Simulation summary

CoFeNb$_{2}$ (C2/m, monoclinic)
functional: r2SCAN
density ρ: 8.63 g/cm³
energy relative to competing phases: 56 meV/atom
cohesive energy per atom: 5.62 eV atom⁻¹
total density of states (TDOS) at E$_{F}$: 0.85 per eV per atom

ScSi$_{3}$Y$_{3}$ (Cc, monoclinic)
functional: r2SCAN
density ρ: 4.19 g/cm³
energy relative to competing phases: 21 meV/atom
cohesive energy per atom: 5.17 eV atom⁻¹
total density of states (TDOS) at E$_{F}$: 0.70 per eV per atom